Calculated properties

Q: What does HSE06 on r²SCAN geometries give for an O atom (bonded to 1 In, 1 Ga and 1 Zn; 2.20 Å from the defect) at interstitial H (charge -1; as a hydroxyl; nearest metals Ga at 2.5 Å, Ga at 2.5 Å, Ga at 2.8 Å, Ga at 2.9 Å and In at 3.0 Å) in amorphous InGaZnO4 (remark: such values missed their lab check; a learned potential made the glass; metals trap two of the electrons, and in HSE06 such forms are almost never as stable as charge +1; includes a lasting rearrangement of the glass)?
A: The ¹⁷O QCC (C_Q) is 3.10 MHz.